Calculated properties

Q: What does GGA-PBEsol give for orthorhombic Lu₅TiZn₆ (space group #71)?
A: The heat of formation is -0.28 eV atom⁻¹.

Q: What does HSE give for trigonal MgSe₃SnZn (space group #156) (remark: doubtful: it includes the strain energy of another functional's geometry)?
A: The heat of formation is -0.74 eV atom⁻¹.

Task: estimate the PET-OMAD-S (machine-learned potential) result for orthorhombic AlGaTe₃ (space group #25).
Answer: heat of formation -0.31 eV atom⁻¹

Task: estimate the SevenNet-l3i5 (machine-learned potential) result for BaZrS4 (space group C2/c).
Answer: heat of formation -1.40 eV atom⁻¹